First-principles data

Calculations on the gas-phase dissociative ionization e⁻ + SiH2FCl → SiHFCl + H⁺ + 2 e⁻ with CCSD(T)//ωB97X-D3(BJ) (remark: not checked against measurements) yield an Eth (thermochemical, 0 K) of 17.62 eV.
Calculations on the gas-phase dissociative ionization e⁻ + MnCp(OH) → MnCp + OH⁺ + 2 e⁻ with ωB97M-V//ωB97X-D3(BJ) (remark: not checked against measurements) yield an Eth (thermochemical, 0 K) of 17.23 eV.
Calculations on the gas-phase dissociative electron attachment e⁻ + AsH2(SMe) → AsH(SMe)⁻ + H with B2GP-PLYP-D3(BJ)//ωB97X-D3(BJ) (remark: not checked against measurements) yield an Eth (thermochemical, 0 K) of 1.47 eV.
With ωB97M-V//ωB97X-D3(BJ), we obtain for the gas-phase ion-pair formation e⁻ + InMe2Ph → InMe2⁺ + Ph⁻ + e⁻ (remark: not checked against measurements) an Eth (thermochemical, 0 K) of 7.92 eV.
With ωB97M-V//ωB97X-D3(BJ), we obtain for the gas-phase dissociative electron attachment e⁻ + AlMe2(NMe3) → AlMe2⁻ + NMe3 (remark: not checked against measurements) an Eth (thermochemical, 0 K) of 0.03 eV.
With B2GP-PLYP-D3(BJ)//ωB97X-D3(BJ), we obtain for the gas-phase dissociative electron attachment e⁻ + Nb(NtBu)Cl2 → Nb(NtBu)Cl + Cl⁻ (remark: not checked against measurements) an Eth (thermochemical, 0 K) of 1.52 eV.
Calculations on the reaction H2S2(g) + e⁻ → SH⁺(g) + SH(g) + 2e⁻ (parent molecule: disulfane) with CCSD(T)//ωB97X-D3(BJ) (remark: not checked against measurements) yield an Eth (thermochemical, 0 K) of 12.96 eV.
Calculations on the gas-phase ion-pair formation e⁻ + Zn(allyl)2 → Zn(allyl)⁺ + allyl⁻ + e⁻ with r2SCAN-D4//ωB97X-D3(BJ) (remark: not checked against measurements) yield an Eth (thermochemical, 0 K) of 8.76 eV.
With B2GP-PLYP-D3(BJ)//ωB97X-D3(BJ), we obtain for the gas-phase dissociative ionization e⁻ + WCp(CO)(NO) → W(CO)(NO) + Cp⁺ + 2 e⁻ (remark: not checked against measurements; the double hybrid and the other functionals disagree; a ground state's spin is unsure; spin-contaminated) an Eth (thermochemical, 0 K) of 14.14 eV.
Calculations on the gas-phase dissociative ionization e⁻ + MoCl(CO) → MoCl⁺ + CO + 2 e⁻ with ωB97M-V//ωB97X-D3(BJ) (remark: not checked against measurements) yield an Eth (thermochemical, 0 K) of 9.33 eV.
With B2GP-PLYP-D3(BJ)//ωB97X-D3(BJ), we obtain for the gas-phase dissociative ionization e⁻ + IrCp → Ir⁺ + Cp + 2 e⁻ (remark: not checked against measurements; includes a large, rough spin-orbit shift; a ground state's spin is unsure) an Eth (thermochemical, 0 K) of 11.89 eV.
Calculations on the gas-phase ion-pair formation e⁻ + WF5(OiPr) → WF5⁻ + OiPr⁺ (rearranged) + e⁻ with B2GP-PLYP-D3(BJ)//ωB97X-D3(BJ) (remark: not checked against measurements) yield an Eth (thermochemical, 0 K) of 7.57 eV.